## ordered Hf₀.₆Zr₀.₄N [R-3m, No. 166], -1.5% biaxial strain parallel to (0001), zero out-of-plane strain
MACE-MPA-0 (machine-learned potential) results
energy relative to the unstrained structure: 10.61 meV/atom
avg. in-plane stress (+ = tension): -9.953 GPa

## SnGeSc₄Te₈ [C222, No. 21], +3% isotropic strain within the (001) plane
PET-OMAD-S (machine-learned potential) results
energy relative to the unstrained structure: 13.27 meV/atom
avg. in-plane stress (+ = tension): 2.295 GPa

## CsKHCl [P4mm], -1.2% uniaxial strain along [001]
SevenNet-l3i5 (machine-learned potential) results
energy relative to the unstrained structure: 0.321 meV/atom
stress along the uniaxial loading direction (positive for tension): -0.245 GPa

## Ir₂Se₃ [Pbcn, No. 60], +3% isotropic strain within the (001) plane
DFT-PBEsol results
remark: doubtful
energy relative to the unstrained structure: 25.19 meV/atom

## GeSi₂O₆ [C2, No. 5], -1.5% isotropic strain within the (100) plane
DFT-PBE results
energy relative to the unstrained structure: 1.898 meV/atom
avg. in-plane stress (+ = tension): -1.315 GPa

## CuPt-ordered InAlP2 [R3m], +0.75% uniaxial strain along [11-20]
rev-vdW-DF2 results
energy relative to the unstrained structure: 0.404 meV/atom
stress along the uniaxial loading direction (positive for tension): 0.737 GPa

## HfMoSi₂C₄ [P3m1, No. 156], -2% isotropic strain within the (0001) plane
PET-OMat-S (machine-learned potential) results
energy relative to the unstrained structure: 11.74 meV/atom
avg. in-plane stress (+ = tension): -7.717 GPa

## AgPt₃Au₂ [C2, No. 5], +0.8% isotropic strain within the (001) plane
EAM (force field) results
energy relative to the unstrained structure: 1.570 meV/atom
avg. in-plane stress (+ = tension): 1.967 GPa

## ordered Mg₀.₈₇₅Zn₀.₁₂₅O [P2/m, No. 10], +2.4% shear deformation between [100] and [010]
rigid-ion Morse (force field) results
energy relative to the unstrained structure: 1.755 meV/atom
tangential stress: 2.475 GPa

## Cs2O6IBr [Cm], -2% biaxial strain in the (001) plane
SevenNet-0 (machine-learned potential) results
energy relative to the unstrained structure: 1.227 meV/atom
avg. in-plane stress (+ = tension): -0.466 GPa

## Mo₂SSe₂Te [P3m1, No. 156], +1.5% biaxial strain parallel to (0001), zero out-of-plane strain
DFT (LDA) results
energy relative to the unstrained structure: 6.471 meV/atom
avg. in-plane stress (+ = tension): 3.332 GPa

## CaZn₂Sb₂ [P-3m1, No. 164], +3% isotropic strain within the (0001) plane
DFT (LDA) results
remark: doubtful
energy relative to the unstrained structure: 14.48 meV/atom

## K₆Si₂O₇ [P2₁/c, No. 14], +2.4% [010] uniaxial strain
PET-OMAD-S (machine-learned potential) results
energy relative to the unstrained structure: 1.648 meV/atom
stress along the uniaxial loading direction (positive for tension): 1.272 GPa

## MgPb₂S₂Se [Imm2, No. 44], -4.5% biaxial strain parallel to (001), zero out-of-plane strain
DFT-PBEsol results
energy relative to the unstrained structure: 47.78 meV/atom
avg. in-plane stress (+ = tension): -7.761 GPa

## rocksalt PbTe [Fm-3m, No. 225], -2% isotropic strain within the (001) plane
DFT (LDA) results
energy relative to the unstrained structure: 12.38 meV/atom
avg. in-plane stress (+ = tension): -3.268 GPa

## β-V₂N [P-31m, No. 162], -0.5% [11-20] uniaxial strain
PET-OMAD-S (machine-learned potential) results
energy relative to the unstrained structure: 0.274 meV/atom
stress along the uniaxial loading direction (positive for tension): -1.646 GPa